Computed values

(-111)-oriented monoclinic ZrO2 after surface hydroxylation (4.5 × 10¹⁴ OH/cm² in bridging sites), Zr atom (in C2H6NZr; bonded to N, and to 4 O of the surface) of the adsorbed product of the step O-H* + (O)2Zr(NMe2)2* → (O)3Zr(NMe2)* + HNMe2 (earlier: Zr(NMe2)4 binds at O-H and loses NMe2 as HNMe2, then the grafted group loses NMe2 as HNMe2 to another O-H), surface coverage 0.75 nm⁻²; PBEsol ΔSCF on r²SCAN+rVV10 geometries (remark: its lab check passed, but had no case like this; the product may have lower forms; less sure for a transition metal in a compound); XPS chemical shift of Zr 3d5/2 from the substrate component -1.05 eV